Compound  Case  Theory  Remark  Result
a-Ga0.7Hf0.3O1.2N0.3–GaN interface  -  r2SCAN with hybrid band edges  a learned potential made the glass; this method failed a lab check: barrier for electrons  conduction band discontinuity (Ga0.7Hf0.3O1.2N0.3 relative to GaN) 0.63 eV
Se-for-Si substitution at the C49-TiSi2(021)//Si(110) interface  1.19×10¹⁴ atoms/cm²  r2SCAN  another sort of site lies lower; the contact is strongly strained; an idealized interface; this method failed its lab check  relative energy E_rel on an interior Si lattice site (main interface site taken as zero) 2.16 eV; E(Si site, 5th atomic layer of Si) − E(main interface site) 2.09 eV; E(Si site, 3rd atomic layer of Si) − E(main interface site) 1.40 eV; substitutional impurity energy in the first atomic plane of silicon, referenced to the principal interfacial site 0.00 eV; ΔE (interface interstitial minus main interface site) -0.56 eV; relative energy of a dopant substituting for Si in the 2nd atomic layer of C49-TiSi2 (main interface site = 0) 0.17 eV
SrxCa1−xZrO3 (x = 0.5)/BaTiO3 heterojunction, (001) orientation, at the in-plane lattice constant of PrScO3  -  a dielectric-dependent hybrid+SOC  -  valence band lineup (Sr0.5Ca0.5ZrO3 measured from BaTiO3) -0.865 eV; computed band gap of Sr0.5Ca0.5ZrO3 6.005 eV; computed band gap of BaTiO3 3.127 eV
Ge substituting for Si at the ZrSi2(010)/Si(001) interface  0.42×10¹⁴ atoms/cm²  r2SCAN  an idealized interface; this method failed its lab check  n-type SBH modulation by the interfacial dopant, relative to the undoped contact 0.00 eV
tetragonal ZnGeAs2(101) on a tetragonal ZnSnP2(101) substrate, coincidence cell 3  -  r2SCAN+rVV10  not checked against measurements  valence band lineup (ZnGeAs2 measured from ZnSnP2) 0.39 eV; conduction band lineup (ZnGeAs2 measured from ZnSnP2) -0.31 eV
Au(001)/Mo2N(101) interface  -  r2SCAN+rVV10  -  interfacial cleavage energy 2.88 J/m2; work of adhesion W_ad (at most 2γ_metal) 2.79 J/m2; contact angle 0 °; vertical distance across the interface 1.68 angstrom
monolayer MoxW1−xS2 (x = 0.25) stacked on monolayer PtS2  -  r2SCAN+rVV10 with HSE06 band edges  this method failed a lab check: barrier for holes  valence band lineup (PtS2 measured from Mo0.25W0.75S2) -0.929 eV
Ge/Al0.1875Ga0.8125As0.75P0.25 heterojunction, (110) orientation, at the in-plane lattice constant of Ge  -  HSE06+SOC  -  valence band lineup (Ge measured from Al0.1875Ga0.8125As0.75P0.25) 0.777 eV; computed band gap of Ge 0.716 eV; computed band gap of Al0.1875Ga0.8125As0.75P0.25 1.697 eV
crystalline HfN on amorphous ZrO2 with 7 O/nm² between them  -  r2SCAN  a learned potential made the glass; this method failed its lab check  Φ_m,eff 3.978 eV
orthorhombic ScAlN2(100) [wurtzite (11-20)] with a tetragonal Mo2N(101) overlayer  -  r2SCAN+rVV10  -  shortest interatomic distance across the interface 1.95 angstrom; potential step due to the interface dipole -0.62 eV
tetragonal BaCu2O2(001) with an orthorhombic Sr3Sn2O7(100) overlayer  -  r2SCAN+rVV10  -  work of separation (WoS) 1.78 J/m2; shortest interatomic distance across the interface 1.87 angstrom; potential step due to the interface dipole -0.85 eV
orthorhombic InSbS3(001) with a hexagonal Zn(0001) overlayer  -  r2SCAN+rVV10  this method failed a lab check: work of separation  work of separation (WoS) 0.30 J/m2
R-3m CuAlO2(01-12) on R-3m SrCN2(01-12)  -  r2SCAN+rVV10 with HSE06 band edges  -  valence band lineup (CuAlO2 measured from SrCN2) 0.52 eV; conduction band lineup (CuAlO2 measured from SrCN2) -0.39 eV
IrSn2 on diamond(110)  -  r2SCAN with HSE06 band edges  this method failed its lab check  E_c − E_F at the interface 4.08 eV; E_F − E_v at the interface 1.22 eV
Ni(001)/LaPO4(001) interface  -  r2SCAN+rVV10  -  vertical distance across the interface 1.85 angstrom
Na(110)/V-terminated V3Si(111) interface  -  r2SCAN+rVV10  -  interfacial cleavage energy 1.33 J/m2; work of adhesion W_ad (at most 2γ_metal) 0.53 J/m2; contact angle 0 °; vertical distance across the interface 2.40 angstrom
P63/mmc V2AlC(0001) on Pm-3n Mo3Ga(100)  -  r2SCAN+rVV10  -  work of separation (WoS) 5.14 J/m2; shortest interatomic distance across the interface 2.56 angstrom; ΔΦ (V2AlC relative to Mo3Ga) 0.14 eV
Pd(001)/Pt2Si(112) interface  -  r2SCAN+rVV10  -  interfacial cleavage energy 3.66 J/m2; work of adhesion W_ad (at most 2γ_metal) 3.66 J/m2; contact angle 42 °; vertical distance across the interface 1.90 angstrom
Pmn21 WTe2(001) on P63mc InN(0001)A  -  r2SCAN+rVV10 with HSE06 band edges  this method failed a lab check: a barrier's change between two metals on one substrate  E_c − E_F at the interface -0.77 eV; E_F − E_v at the interface 1.45 eV
tetragonal ZnSnP2(110) on a tetragonal ZnSnAs2(110) substrate  -  r2SCAN+rVV10 with dielectric-dependent hybrid r2SCAN band edges  not checked against measurements  valence band lineup (ZnSnP2 measured from ZnSnAs2) -0.45 eV; conduction band lineup (ZnSnP2 measured from ZnSnAs2) 0.70 eV
PtI2 bilayer  -  r2SCAN+rVV10  this method failed a lab check: normal stiffness  normal stiffness 47.3 GPa/nm
Pd(111)/C54-structured TiSi2(001) interface  -  r2SCAN+rVV10  this method failed its lab check  interfacial cleavage energy 4.36 J/m2; work of adhesion W_ad (at most 2γ_metal) 3.78 J/m2; contact angle 0 °
a-SrO–InAs interface  -  dielectric-dependent PBE0  a learned potential made the glass; this method failed its lab check  computed band-gap energy of the gate insulator 4.125 eV
6H-SiC(0001) with a ZrZn2 overlayer  -  r2SCAN with HSE06 band edges  this method failed its lab check  E_c − E_F at the interface 0.70 eV; E_F − E_v at the interface 2.21 eV
CaSnO3/PbSnO3 on KTaO3(001)  -  a dielectric-dependent hybrid+SOC  -  valence band lineup (CaSnO3 measured from PbSnO3) -1.169 eV; computed band gap of CaSnO3 4.827 eV; computed band gap of PbSnO3 3.183 eV
Pt(111)/Hf-terminated SrHfO3(010) interface  -  r2SCAN+rVV10 with HSE06 band edges  -  E_c − E_F at the interface 3.49 eV
amorphous Hf0.9Y0.1O1.95 on Ge  -  r2SCAN with hybrid band edges  a learned potential made the glass; this method failed its lab check  conduction band discontinuity (Hf0.9Y0.1O1.95 relative to Ge) 2.631 eV; valence band discontinuity (hole barrier) 2.916 eV
Pt substituting for Co at the sevenfold-coordinated CoSi2(001)/Si(001) interface  1.69×10¹⁴ atoms/cm²  HSE06  an idealized interface; the same calculation in r2SCAN failed its lab check  electron Schottky barrier height 0.62 eV; p-type Schottky barrier height 0.53 eV
Al0.5625Ga0.4375As0.375Sb0.625/Al0.4375Ga0.5625Sb on GaSb(110)  -  HSE06+SOC  -  conduction band lineup (Al0.4375Ga0.5625Sb measured from Al0.5625Ga0.4375As0.375Sb0.625) 0.331 eV; valence band lineup (Al0.5625Ga0.4375As0.375Sb0.625 measured from Al0.4375Ga0.5625Sb) -0.197 eV; computed band gap of Al0.5625Ga0.4375As0.375Sb0.625 0.973 eV; computed band gap of Al0.4375Ga0.5625Sb 1.107 eV
tetragonal Bi2O2Te(103) with a cubic PdAs2(110) overlayer  -  r2SCAN+rVV10  this method failed a lab check: work of separation  work of separation (WoS) 0.82 J/m2
HgxMg1−xS (x = 0.3125)/Zn0.75Mg0.25S0.75Te0.25 heterojunction, (001) orientation, at the in-plane lattice constant of GaAs  -  HSE06+SOC  -  conduction band lineup (Zn0.75Mg0.25S0.75Te0.25 measured from Hg0.3125Mg0.6875S) 0.756 eV; valence band lineup (Hg0.3125Mg0.6875S measured from Zn0.75Mg0.25S0.75Te0.25) -0.878 eV; computed band gap of Hg0.3125Mg0.6875S 2.594 eV; computed band gap of Zn0.75Mg0.25S0.75Te0.25 2.472 eV
cubic Rb3AuO(110) with a rhombohedral Bi(01-12) overlayer  -  r2SCAN+rVV10  this method failed a lab check: work of separation  work of separation (WoS) 0.35 J/m2